{"formula": "monoclinic Al4CoNi", "sg": "P2/m", "xc": "DFT (LDA)", "V/N [Å^3/atom]": 12.5}
{"formula": "orthorhombic Ag2SiSeTe2", "sg": "Cmc2_1", "xc": "DFT-r2SCAN", "V/N [Å^3/atom]": 28.4}
{"formula": "tetragonal Ca3Sc2Os", "sg": "P4/mmm", "xc": "vdW-DF3-opt1", "V/N [Å^3/atom]": 27.2}
{"formula": "tetragonal MnCo2Al3", "sg": "P4/mmm", "xc": "DFT-r2SCAN", "remark": "doubtful", "V/N [Å^3/atom]": 12.0}
{"formula": "monoclinic MoNi", "sg": "P2_1/m", "xc": "EAM (force field)", "V/N [Å^3/atom]": 13.9}
{"formula": "AgIn3As2S2", "sg": "P-4m2", "case": "at 4.5 GPa", "xc": "DFT-r2SCAN", "V/N [Å^3/atom]": 24.8}
{"formula": "tetragonal PtAl4", "sg": "I4/mmm", "xc": "DFT-PBEsol", "V/N [Å^3/atom]": 15.5}
{"formula": "monoclinic Ga5P2As3", "sg": "C2", "xc": "SOGGA", "V/N [Å^3/atom]": 21.3}